First-principles data

Task: estimate the PBE result for NaCl-type SnSb (-1% axial strain in the [111] direction) (remark: doubtful).
Answer: stress along the uniaxial loading direction (positive for tension) -0.489 GPa

Task: estimate the PBEsol result for ordered W0.75Mo0.25O3 (space group I4mm, tetragonal) (-2.4% uniaxial deformation along [110], cell otherwise fixed).
Answer: stress along the uniaxial loading direction (positive for tension) -8.261 GPa

Q: What does PBEsol give for AgInSn2 (space group P-6m2, hexagonal) (-2% axial strain in the [11-20] direction)?
A: The stress along the uniaxial loading direction (positive for tension) is -0.331 GPa.

Q: What does PBEsol give for B20 CoSi (-4.5% axial strain in the [110] direction) (remark: doubtful)?
A: The stress along the uniaxial loading direction (positive for tension) is -16.58 GPa.

Q: What does r2SCAN give for ordered ScTa0.5Nb0.5O4 (space group P2, monoclinic) (-2.25% uniaxial deformation along [001], cell otherwise fixed)?
A: The stress along the uniaxial loading direction (positive for tension) is -7.285 GPa.

Q: What does PBE give for α-Ge3N4 (+2% uniaxial deformation along [0001], cell otherwise fixed)?
A: The stress along the uniaxial loading direction (positive for tension) is 5.880 GPa.

Task: estimate the PBEsol result for NiCu3Al4 (space group Pmmm, orthorhombic) (+1.2% axial strain in the [100] direction).
Answer: stress along the uniaxial loading direction (positive for tension) 1.147 GPa

Task: estimate the PBEsol result for Pb3CdSeTe3 (space group Pmmm, orthorhombic) (-1.2% axial strain in the [010] direction).
Answer: stress along the uniaxial loading direction (positive for tension) -1.533 GPa

Task: estimate the r2SCAN result for Cu3Sn (space group P6_3/mmc, hexagonal) (+1.5% axial strain in the [1-100] direction).
Answer: stress along the uniaxial loading direction (positive for tension) 0.983 GPa

Task: estimate the PBE result for AgCuO (space group Cmme, orthorhombic) (+3.6% uniaxial deformation along [001], cell otherwise fixed) (remark: doubtful).
Answer: stress along the uniaxial loading direction (positive for tension) 2.347 GPa